DFT results

Formula & Symmetry & Method & Remark & Photon energy at which absorption reaches 1 per μm [eV] \\
\hline
BCN & Imm2, orthorhombic & r2SCAN+rVV10 with independent particles and HSE06's gap, where absorption reaches 1 per μm & - & 1.22 \\
CsK2Cu3As2 & R-3m & r2SCAN+rVV10 with independent particles and HSE06's gap, where absorption reaches 1 per μm & by direct transitions alone, 0.11 eV above the indirect gap & 1.96 \\